DFT results

Compound & Space group & Case & Method & Result \\
\hline
Zr2Ag3 & P4/nmm & -2% biaxial strain in the (100) plane & PET-MAD-S 1.6 (machine-learned potential) & strain energy per atom 1.564 meV/atom; average in-plane stress (tensile positive) -0.739 GPa \\
2H-SiC & P63mc & +6.75% shear strain between [11-20] and [1-100] & mBEEF & strain energy per atom 31.50 meV/atom; shear stress 14.57 GPa \\
HfS & I41md & -3% biaxial strain in the (001) plane & HISS & strain energy per atom 35.80 meV/atom; average in-plane stress (tensile positive) -11.73 GPa \\
SnGe4SSe4 & R3m & -2% uniaxial strain along [0001] & r²SCAN & strain energy per atom 0.461 meV/atom; uniaxial stress σ (positive in tension) -0.325 GPa \\
V2Al3 & C2/m & -2% uniaxial strain along [001] & PET-OMAD-S (machine-learned potential) & strain energy per atom 2.684 meV/atom; uniaxial stress σ (positive in tension) -3.001 GPa \\
linzhiite (FeSi2) & - & -1% uniaxial strain along [001] & PET-OMat-S (machine-learned potential) & strain energy per atom 1.563 meV/atom; uniaxial stress σ (positive in tension) -4.084 GPa \\
zinc-blende SiGe & F-43m & +0.75% uniaxial strain along [110] & Tersoff (force field) & strain energy per atom 0.544 meV/atom; uniaxial stress σ (positive in tension) 1.094 GPa \\
Al2BAs3 & I-4m2 & +1.5% biaxial strain in the (001) plane, other dimensions held & r²SCAN & strain energy per atom 5.268 meV/atom; average in-plane stress (tensile positive) 2.774 GPa \\
Na3H2At & I4/mmm & +1% biaxial strain in the (001) plane & GGA-PBEsol & strain energy per atom 0.617 meV/atom; average in-plane stress (tensile positive) 0.520 GPa \\
Cs2CdS2 & Ibam & +1.6% biaxial strain in the (010) plane & GGA-PBEsol & strain energy per atom 2.101 meV/atom; average in-plane stress (tensile positive) 0.609 GPa \\
Zn2STe & R3m & +1% biaxial strain in the (10-10) plane & PET-OMAD-S+D3(BJ) (machine-learned potential) & strain energy per atom 1.553 meV/atom; average in-plane stress (tensile positive) 1.061 GPa \\
SnGe4 & Imma & +2.4% biaxial strain in the (100) plane & GFN1-xTB (tight binding) & strain energy per atom 8.620 meV/atom; average in-plane stress (tensile positive) 2.102 GPa \\
ZrS2Br2 & C2/m & +1% biaxial strain in the (001) plane & DFT-LDA & strain energy per atom 1.356 meV/atom; average in-plane stress (tensile positive) 0.880 GPa \\
Y2BiO2 & I4/mmm & +4.5% uniaxial strain along [100] & PET-OMat-S (machine-learned potential) & strain energy per atom 13.45 meV/atom; uniaxial stress σ (positive in tension) 5.617 GPa \\
BeH2 & I-42d & -3.6% uniaxial strain along [100], other dimensions held & r²SCAN & strain energy per atom 2.452 meV/atom; uniaxial stress σ (positive in tension) -2.404 GPa \\
SnGeSi6 & Pmm2 & +1.5% shear strain between [010] and [001] & GGA-PBEsol & strain energy per atom 0.953 meV/atom; shear stress 0.930 GPa \\
MoSTe & R3m & -1% biaxial strain in the (0001) plane & rev-vdW-DF2 & strain energy per atom 2.811 meV/atom; average in-plane stress (tensile positive) -2.076 GPa \\
NaLiTa2S4 & P-3m1 & -1.5% biaxial strain in the (0001) plane & r²SCAN & strain energy per atom 5.717 meV/atom; average in-plane stress (tensile positive) -3.744 GPa \\
Au2Ga2Te3Se & C2 & -3.6% biaxial strain in the (001) plane, other dimensions held & r2SCAN+D3(BJ) & strain energy per atom 24.33 meV/atom; average in-plane stress (tensile positive) -3.518 GPa \\
tetragonal PtS & - & -2.4% biaxial strain in the (110) plane, other dimensions held & optB86b-vdW & strain energy per atom 25.53 meV/atom; average in-plane stress (tensile positive) -9.505 GPa \\
NaBaSF & P4/nmm & +3.6% uniaxial strain along [001], other dimensions held & PBEsol+D3(BJ) & strain energy per atom 5.478 meV/atom; uniaxial stress σ (positive in tension) 2.267 GPa \\
CaGe4O9 & C2 & -0.5% biaxial strain in the (010) plane & DFT-LDA & strain energy per atom 0.428 meV/atom; average in-plane stress (tensile positive) -1.174 GPa \\
Si3GeSn2 & I-4m2 & +3% biaxial strain in the (001) plane & GFN1-xTB (tight binding) & strain energy per atom 11.30 meV/atom; average in-plane stress (tensile positive) 2.257 GPa \\
CuAlTe2 & I-42d & +3% biaxial strain in the (100) plane & r2SCAN+D3(BJ)-ATM & strain energy per atom 10.83 meV/atom; average in-plane stress (tensile positive) 2.079 GPa \\
CaLaNi2Si4 & Amm2 & +3% biaxial strain in the (100) plane, other dimensions held & SevenNet-l3i5 (machine-learned potential) & strain energy per atom 20.94 meV/atom; average in-plane stress (tensile positive) 5.901 GPa \\
MgZnIn4O8 & F-43m & -2.25% uniaxial strain along [111] & PET-OMAD-S (machine-learned potential) & strain energy per atom 3.653 meV/atom; uniaxial stress σ (positive in tension) -4.056 GPa \\
InAlPAs & Pmm2 & +3% biaxial strain in the (001) plane & rVV10 & strain energy per atom 12.09 meV/atom; average in-plane stress (tensile positive) 2.511 GPa \\
Sr4GeTeI2 & P2/m & +3% uniaxial strain along [100], other dimensions held & r2SCAN-L & strain energy per atom 4.261 meV/atom; uniaxial stress σ (positive in tension) 1.343 GPa \\
SrOs2O6 & P-31m & +1% biaxial strain in the (0001) plane & GGA-PBEsol & strain energy per atom 2.393 meV/atom; average in-plane stress (tensile positive) 2.785 GPa \\
Au2Cu2SnSb & I4mm & +2% biaxial strain in the (001) plane, other dimensions held & MACE-MPA-0 (machine-learned potential) & strain energy per atom 7.045 meV/atom; average in-plane stress (tensile positive) 2.788 GPa \\
Mg2HfTiO6 & R3 & +1.5% uniaxial strain along [0001], other dimensions held & GGA-PBEsol & strain energy per atom 2.033 meV/atom; uniaxial stress σ (positive in tension) 4.017 GPa \\
Ni6In5Sn & R32 & +1.5% shear strain between [0001] and [1-100] & PET-OMAD-S (machine-learned potential) & strain energy per atom 0.704 meV/atom; shear stress 0.877 GPa \\